CaIn2As2O7 (R32)
functional: DD-RSH-CAM+SOC
theoretical largest spacing between adjacent energy levels near the Fermi level: 5.835 eV
theoretical E_gap (HOMO-LUMO): 5.835 eV

gadolinium platinum silicide (GdPtSi), film, in (110) orientation,, about 7 Å thick
functional: PBEsol
unit cell dimension a: 5.785 Å
unit cell dimension b: 14.30 Å
average nearest-neighbour interatomic distance: 2.547 Å
height difference Δz between the highest and lowest atoms: 5.737 Å

Sc5Pd4Zn (P4/mmm), neutral Zn vacancy, 40-atom cell, from the pure elements
functional: PBEsol
formation energy E_f: 1.44 eV

YHf4Ru5 intermetallic (P4/mmm), (110) surface, 9.1 Å film
functional: PBEsol
D(E) averaged from about 0.2 eV below to about 0.2 eV above E_F: 0.773 states/eV per atom

scandium ruthenium germanide (Sc6Ru5Ge) (Immm), (001) surface, 20.2 Å film
functional: optB88-vdW
vacuum work function: 3.73 eV

rock-salt InP (Fm-3m), Pd substituting for In, 1 in 16
functional: HSE06
D(E) averaged from about 0.4 eV below to about 0.4 eV above E_F: 0.341 states/eV per atom

Sc6SbAs3S2 (P-1), substitutional yttrium impurity at the scandium site (Y_Sc) (next to 3 As, 2 S and 1 Sb), 1 in 18
functional: r²SCAN
substitution energy: -0.32 eV

silver manganese fluoride (Ag2MnF5) (C2/c)
functional: DD-RSH-CAM
theoretical largest spacing between adjacent energy levels near the Fermi level: 6.358 eV
theoretical E_gap (HOMO-LUMO): 6.358 eV
largest single-site spin moment (m_max): 3.568 μ_B

PtPd2Te6 (P-3m1), S substituting for Te (site 2 of 3), 1 in 24
functional: r2SCAN+SOC
D(E) averaged from about 0.4 eV below to about 0.4 eV above E_F: 0.446 states/eV per atom

lead oxide (Pb2O3) (R-3), (11-20) surface, 5.8 Å film
functional: LDA
theoretical VBM–CBM gap: 1.05 eV

MgZr4Rh5 intermetallic (P4/mmm), (110) surface, 9.2 Å film
functional: PBEsol
E_surf: 1.62 J m-2

TiAgZn6 intermetallic (P4/mmm), substitutional lithium impurity at the zinc site (Li_Zn) (next to 2 Ag, 2 Ti and 8 Zn), 1 in 24
functional: r²SCAN
substitution energy: -0.10 eV

β-GaTe, substitutional beryllium impurity at the gallium site (Be_Ga), 6.25% Be
functional: r2SCAN+D3(BJ)
unit cell dimension a: 4.066 Å
unit-cell parameter c: 16.63 Å
average of the 4 shortest interatomic distances from the doping site: 2.416 Å
relative change in volume per atom: -2.341 %

Sr2Cu2CoO2S2 (I4/mmm), (100) surface, 3.8 Å film
functional: HSE12
total magnetic moment per atom: 0.31 Bohr magnetons per atom

Pb2Sn4Se5Te (P3m1), neutral antisite lead on the selenium sublattice (Pb_Se) (site 2 of 5), 36-atom cell, from the pure elements
functional: PET-OMat-S (machine-learned potential)
formation energy E_f: 2.23 eV

copper silver oxide (Cu3AgO4) (Pmmm)
functional: HISS
remark: doubtful: a missing or small moment may come from starting with too little spin, or none
D(E) averaged from about 0.4 eV below to about 0.4 eV above E_F: 0.346 states/eV per atom